Calculated properties

| Compound | Symmetry | System | Method | Remark | Result | experiment |
|---|---|---|---|---|---|---|
| HfPd3Al2 | P-3m1 | (10-10) surface, 3.8 Å film | HSE | - | computed band gap 0.00 eV | - |
| SrCaPb | Pnma | - | GGA-PBEsol | - | computed widest gap near the Fermi level 0.236 eV; computed gap between filled and empty levels 0.236 eV | - |
| Pd4 Si4 Sr1 | I4/m | - | PET-OMat-S (machine-learned potential) | - | lowest optical phonon at the zone centre (negative if imaginary) -46.15 cm⁻¹ | - |
| magnesium orthotitanate | P4_122 | - | vdW-DF | doubtful: it includes the strain energy of another functional's geometry | formation energy -3.10 eV per atom | Mg2TiO4 (Fd-3m): formation enthalpy = -2164 kJ/mol, or -3.2046 eV/atom (298 K) |
| Au3Cu2 | I4/mmm | Fe substituting for Cu, 1 in 10 | MACE-MPA-0 (machine-learned potential) | - | substitution energy 0.67 eV | - |
| Ge1 Si5 Ta3 | - | film, in (001) orientation,, film thickness ca. 13 Å, {0001} surface in the underlying hexagonal setting, Ga substitution at the outermost Si positions | r²SCAN+rVV10 | - | computed band gap 0.00 eV | - |
| In1 Nb1 Ta1(100) | I4mm | 5.2 Å slab | HSE | - | density of states within about 0.2 eV of the Fermi level 0.576 states/eV per atom | - |
| Ga5 In3 S2 Se6 | Pm | Al_Ga center (site 4 of 5), 1 of 10 replaced | HISS | - | computed widest gap near the Fermi level 1.992 eV; computed gap between filled and empty levels 1.992 eV | - |
| Mg5SSe4 | Immm | P substituting for S, 1 in 7 | r²SCAN | - | net spin moment of the cell 1 μB; largest spin moment on one atom 0.445 μB | - |
| Ca1 Ge1 Pt2 Si1(100) | P4/nmm | 12.7 Å slab | vdW-DF3-opt2 | doubtful: it includes the strain energy of another functional's geometry | surface energy 1.04 J/m² | - |
| hexagonal perovskite barium nickelate(11-20) | - | 11.2 Å slab | vdW-DF2 | - | computed band gap 0.84 eV | - |
| C1 Hf2 N4 | P-3m1 | - | SevenNet-0 (machine-learned potential) | - | bulk modulus 160 GPa | - |
| As1 Au1 O3(100) | C2/m | 4.8 Å slab | HLE17 | - | electron affinity 6.63 eV | - |
| Cu1 Sn4 | Ccce | - | r²SCAN-L | - | volume 24.4 Å³ per atom | - |
| As5 Ga8 P3 | P2 | - | GW (G0W0 from r²SCAN) | doubtful: the step to a band edge, which was taken from another method's bands, may not hold here | computed widest gap near the Fermi level 1.684 eV; computed gap between filled and empty levels 1.684 eV | - |
| Si1 Sn1 | P2/m | - | N12 | - | density of states within about 0.4 eV of the Fermi level 0.131 states/eV per atom | - |
| alpha-silver gallium oxide | R-3m | - | r²SCAN+D3(BJ) | - | computed widest gap near the Fermi level 1.126 eV; computed gap between filled and empty levels 1.126 eV | band gap = 2.4 eV (α) |
| S7 Se1 Ta1 W3 | Pm | Vac_S⁰ center (site 6 of 7), 24-atom cell, μi = μi(pure element) | rVV10 | - | formation energy 3.40 eV | - |
| Cd1 Ge1 O4 Zn1 | Cm | N_O center (site 4 of 8), N doping level: 4.17% | r²SCAN+rVV10 | - | net spin moment of the cell 1 μB; largest spin moment on one atom 0.566 μB | - |
| Ca2 Pt4 Si3 Zn1 | P-4m2 | Vac_Pt⁰ center (site 2 of 3), 40-atom supercell | WC | - | density of states within about 0.4 eV of the Fermi level 0.483 states/eV per atom | - |
| TaV2SnS8 | P2/m | - | DFT-LDA | doubtful | volume 18.0 Å³ per atom | - |
| La2 Lu1 O9 Y3 | P3m1 | Lu_Y⁰ center (site 2 of 3), 45-atom cell, μi = μi(pure element) | HSE | doubtful: it includes the strain energy of another functional's geometry | formation energy 0.25 eV | - |
| Hf1 In2 O5 | - | film, in (001) orientation,, ~11 Å thick, indexed on the ordered crystal's axes, outermost In replaced by Ga | vdW-DF | - | ionization potential 7.00 eV | - |
| N3 Ti4 Zn1 | P6_3/mmc | Bi_Ti center (6-fold site), Bi doping level: 12.5% | HISS+SOC | - | density of states within about 0.4 eV of the Fermi level 0.300 states/eV per atom | - |